Calculated properties

r²SCAN predicts that a Hf0.5Si0.5O1.45N0.36 gate dielectric on Si (remark: a learned potential made the glass; this method failed its lab check) has a gate dielectric density of 5.659 g/cm³ and an ε_inf (insulator) of 3.457. r²SCAN gives amorphous Zr0.7Sc0.3O1.85 on 4H-SiC (remark: a learned potential made the glass) a gate dielectric density of 4.909 g/cm³ and an ε_inf (insulator) of 4.444. r²SCAN predicts that amorphous Ge0.9Ga0.1O1.95 on 4H-SiC (remark: a learned potential made the glass) has a gate dielectric density of 3.535 g/cm³ and an ε_inf (insulator) of 2.541. r²SCAN gives a Ho2O3 gate dielectric on MoS2 monolayer (remark: a learned potential made the glass; this method failed its lab check) a gate dielectric density of 8.359 g/cm³ and an ε_inf (insulator) of 3.783. r²SCAN predicts that a Ga0.8Y0.2O1.5 gate dielectric on GaN (remark: a learned potential made the glass) has a gate dielectric density of 5.031 g/cm³ and an ε_inf (insulator) of 3.454. r²SCAN predicts that a Mg0.8Hf0.2O0.87N0.22 gate dielectric on Ge (remark: a learned potential made the glass; this method failed its lab check) has a gate dielectric density of 4.730 g/cm³ and an ε_inf (insulator) of 3.634. r²SCAN predicts that an Y0.8Mg0.2O1.4 gate dielectric on GaN (remark: a learned potential made the glass) has a gate dielectric density of 4.769 g/cm³ and an ε_inf (insulator) of 3.716. r²SCAN predicts that a Si0.8Al0.2O0.76N0.76 gate dielectric on Si3Ge (remark: a learned potential made the glass; this method failed its lab check) has a gate dielectric density of 2.576 g/cm³ and an ε_inf (insulator) of 2.961. r²SCAN predicts that amorphous Mg1O0.61N0.26 on Si (remark: a learned potential made the glass; this method failed its lab check) has a gate dielectric density of 2.766 g/cm³ and an ε_inf (insulator) of 3.708. r²SCAN predicts that a Si0.8Ba0.2O1.8 gate dielectric on 4H-SiC (remark: a learned potential made the glass) has a gate dielectric density of 2.911 g/cm³ and an ε_inf (insulator) of 2.315. r²SCAN gives amorphous Ta0.9Zr0.1O1.49N0.64 on GaN (remark: a learned potential made the glass) a gate dielectric density of 7.667 g/cm³ and an ε_inf (insulator) of 5.262. r²SCAN gives a La0.8Dy0.2O1.5 gate dielectric on GaN (remark: a learned potential made the glass) a gate dielectric density of 6.527 g/cm³ and an ε_inf (insulator) of 4.232.